Simulation summary

Task: estimate the DFT (r2SCAN) result for PuY2CaN4 (P2/m).
Answer: magnetisation μ0M 0.39 T

Q: What does DFT (r2SCAN) give for Pd5Fe (R32)?
A: The magnetisation μ0M is 0.66 T and the DOS spin polarization at EF is -56 %.

Q: What does r2SCAN+U give for NaAg2CeCl6 (P21/c)?
A: The magnetisation μ0M is 0.045 T.

Q: What does r2SCAN+U give for Np2KCl8 (P-1)?
A: The magnetisation μ0M is 0.28 T and the DOS spin polarization at EF is 100 %.

Q: What does r2SCAN+U give for PuK2O3 (C2/m)?
A: The magnetisation μ0M is 0.45 T.

Task: estimate the DFT (r2SCAN) result for ZnNiLa4 (P2_1/m).
Answer: magnetisation μ0M 0.023 T and DOS spin polarization at EF -3 %

Q: What does DFT (r2SCAN) give for IrAgNaF6 (P-31c)?
A: The magnetisation μ0M is 0.088 T.

Q: What does r2SCAN+U give for Cr2O3F (Imma)?
A: The magnetisation μ0M is 0.97 T and the DOS spin polarization at EF is 100 %.

Task: estimate the DFT (r2SCAN) result for GaCoSr (C2/m).
Answer: magnetisation μ0M 0.22 T and DOS spin polarization at EF -15 %

Q: What does DFT (r2SCAN) give for SnScCa (P4/nmm)?
A: The magnetisation μ0M is 0.14 T and the DOS spin polarization at EF is 96 %.

Q: What does DFT (r2SCAN) give for NiCo4Hf (F-43m)?
A: The magnetisation μ0M is 1.03 T and the DOS spin polarization at EF is -64 %.

Task: estimate the DFT (r2SCAN) result for CuPtNi2 (I4/mmm).
Answer: magnetisation μ0M 0.42 T and DOS spin polarization at EF -59 %